monoclinic ZrO2(001) film on an amorphous SiO2 substrate, Zr atom (bonded to 7 O at 2.07 to 2.35 Å; 6.3 Å into the monoclinic ZrO2 from the interface) in a stack; HSE (remark: one small model of the interface); ground-state IAO charge of Zr: 1.60 e